Calculated properties

CdSnZn2Te4 (C2/m), under biaxial strain of +3% in the (010) plane | r2SCAN | unit-cell parameter a: 14.49 Å | lattice parameter b: 4.120 Å | unit-cell edge length c: 7.479 Å | ρ_calc: 6.590 g/cm3 | mean nearest-neighbour distance: 2.929 Å | minimum first-shell distance around Sn: 3.133 Å
Sr3AsCl3 (Pm-3m) | N12 | elastic stiffness c44: 16.19 GPa | Poisson's ratio from the Hill-averaged bulk and shear moduli: 0.229 | longitudinal sound speed in the polycrystalline material: 4.324 km s⁻¹ | polycrystalline transverse sound velocity: 2.564 km s⁻¹ | Debye temperature derived from elastic moduli: 268.0 K
Zr2SSeTe2 (P3m1), -3% biaxial strain in the (0001) plane, other dimensions held | rVV10 | lowest zone-center optical phonon frequency (negative if imaginary): 27.86 1/cm
Fe4Ni5 (I4/mmm) | PBEsol | mean atomic volume: 10.8 Å³ per atom
Ta3Li2 (I4/mmm), fixed Ta3Cu2 cell | HISS | calculated band gap Eg: 0.00 eV
HfZrSi2As2 (P4mm), fixed HfZrGe2As2 cell | r2SCAN | unscreened plasma energy averaged over polarisation directions: 4.902 eV | in-plane Drude plasma frequency: 5.739 eV | ħω_p,c: 2.494 eV | mean ρ0 × λ over crystal directions: 15.61 10⁻¹⁶ Ω m² | (ρλ)_ab: 11.57 10⁻¹⁶ Ω m² | ρ × λ parallel to the c axis: 51.62 10⁻¹⁶ Ω m²
Hf4BN (Cmmm) | SevenNet-0 (machine-learned potential) | lowest zone-center optical phonon frequency (negative if imaginary): -31.34 1/cm
Sr3PbSe4 (Pmmm) | HSE06 | electron effective mass: 0.21 m₀
RbSnH (P21/m) | PET-MAD-S 1.6 (machine-learned potential) (remark: without LO-TO splitting) | highest optical phonon frequency at Γ: 1555 1/cm
TaVPd10 (C2/m), fixed HfTaPd10 cell | PBEsol | average DOS within approximately ±0.4 eV of the Fermi level: 0.806 states/eV per atom | spin polarisation near the Fermi level: 20.25 % | maximum local spin moment: 1.063 μ_B
Co2Ni3Ag (P4/mmm) | PBEsol | mean atomic volume: 11.5 Å³ per atom
RbNaCdTe2 (I-4m2) | SevenNet-0+D3(BJ) (machine-learned potential) (remark: without LO-TO splitting) | highest optical phonon frequency at Γ: 174 1/cm
Hf2ZrMoC4 (Pmmm) | PET-OMat-S (machine-learned potential) | incompressibility: 249 GPa
Na2SrSnBr6 (R3) | LDA | calculated band gap Eg: 3.24 eV
RbCuSe (I4/mmm) | r2SCAN+D3(BJ)-ATM | static εr: 5.9
W3Mo5 (Im-3m) | r2SCAN | mean atomic volume: 15.8 Å³ per atom
Ag2SbAlTe4 (I-4) | PBEsol (remark: doubtful) | average high-frequency dielectric constant: 13.03 | mean long-wavelength refractive index: 3.610
CaLaPdZn (Amm2) | MACE-MPA-0 (machine-learned potential) (remark: without LO-TO splitting) | highest optical phonon frequency at Γ: 163 1/cm
Rh5Sn3 (Cmmm) | PBEsol | Debye temperature derived from elastic moduli: 359.6 K
Cs4Ca4SbPAs2 (I4mm) | r2SCAN | ρ_calc: 3.587 g/cm3 | mean nearest-neighbour distance: 3.235 Å | unit-cell parameter a: 7.398 Å | unit-cell edge length c: 16.82 Å | P–neighbour distance averaged over the 4 closest atoms: 2.886 Å | Sb–neighbour distance averaged over the 4 closest atoms: 3.160 Å
Zn2PN3 (Cmc21), -2% [100] uniaxial strain | LDA | energy difference ΔE with respect to the unstrained lattice: 3.684 meV atom⁻¹ | stress along the uniaxial loading direction (positive for tension): -5.858 GPa
ScAuIn5 (P4/mmm) | PET-OMAD-S (machine-learned potential) (remark: without LO-TO splitting) | highest optical phonon frequency at Γ: 166 1/cm
Lu2InSn3O6 (C2/m) | HISS | average DOS within approximately ±0.4 eV of the Fermi level: 0.107 states/eV per atom
SrGaTaSe5 (C2/c) | SevenNet-l3i5 (machine-learned potential) | mean atomic volume: 27.5 Å³ per atom